Simulation summary

## amorphous InGaZnO4, O atom (bonded to 3 Ga; to 3 Ga and 1 Zn without the defect; 1.96 Å from the defect) at an O vacancy (charge +2; the missing O was bonded to 1 In, 1 Ga and 1 Zn; nearest metals Zn at 2.0 Å, Ga at 2.3 Å, In at 2.5 Å, Ga at 3.1 Å and Ga at 3.3 Å)
DFT-r2SCAN results
remark: not checked against measurements; a learned potential made the glass; without the cell's charged background, about 0.2 eV higher per unit of positive charge; with the core hole its sign may differ
initial-state ΔBE(O 1s) vs. the O mean in the defect-free film: 1.48 eV
initial-state ΔBE(O 1s) vs. the same atom without the defect: 0.87 eV